DFT results

| formula | case | functional | Δ_rS(298 K, 1 bar) [J/(mol K)] | ΔZPE of reaction [kJ mol⁻¹] |
|---|---|---|---|---|
| homogeneous gas-phase protolytic reaction between Mo(NH2)2Cl3 and NH3 producing Mo(NH2)3Cl2 and HCl | - | ωB97X-D3(BJ) | -7.8 | -7.9 |
| gas-phase ligand exchange Ta((CH3)3CN)(N(CH3)2)3 + BCl3 → Ta((CH3)3CN)(N(CH3)2)2Cl + BCl2N(CH3)2 | - | ωB97X-D3(BJ) | 12.3 | 7.5 |
| gas-phase abstraction Sc(acac)3 + CH3 → Sc(CH3C(O)CHC(CH2)O)(acac)2 + CH4 | acac: acetylacetonate | ωB97X-D3(BJ) | 3.5 | 4.7 |